First-principles data

Compound	Space group	Functional	Theoretical E_g,dir^TASK − E_g,fund^TASK [eV]
Au2SiSe3	P21/c	TASK	0.15
Lu1 O6 Sb1 Sn1	P312	TASK	0.06
CAsON2S2F5	P21/c	TASK	0.00
Cu2 S3 Si1	P2_1/c	TASK	0.18
Li2 Mg1 Se4 Sn1	I-4	TASK	0.04
TiO(SO4)	P212121	TASK	0.02